First-principles data

[transition-state theory on r2SCAN+rVV10 (no better than guessing on published processes)] clean Cu(111) compared with amorphous HfO2 with an OH density of 6.7 nm⁻², initial uptake of dichlorobis(cyclopentadienyl)hafnium after the inhibitor bis(dimethylamino)dimethylsilane (100 Pa; a layer with a one-molecule gap in each cell wherever it stays), precursor gas at 10 Pa (remark: this method missed its lab check on sticking probabilities; first steps on ideal surfaces, not a film's selectivity; one patch of a glass that a learned potential made; the limits are for a further step that takes 1 s or no time; this approach missed its lab check on selectivity; uptake on Cu(111) may be too high; uptake on HfO2 is rough): lower limit of log10 of the uptake rate on Cu(111) over that on HfO2 (150 °C) = -3.1, lower limit of log10 of the uptake rate on Cu(111) over that on HfO2 (250 °C) = 0.4, lower limit of log10 of the uptake rate on Cu(111) over that on HfO2 (350 °C) = 0.2, upper limit of log10 of the uptake rate on Cu(111) over that on HfO2 (150 °C) = 6.1, upper limit of log10 of the uptake rate on Cu(111) over that on HfO2 (250 °C) = 5.7, upper limit of log10 of the uptake rate on Cu(111) over that on HfO2 (350 °C) = 5.3